Li2AgBiBr6 [C2] | r²SCAN+rVV10 shifted to the HSE06 gap | refractive index at long wavelengths: 2.16 | electronic permittivity: 4.66 | refractive index at 589 nm: 2.27 | birefringence at long wavelengths: 0.091 | birefringence at 589 nm: 0.126 | Abbe number: 13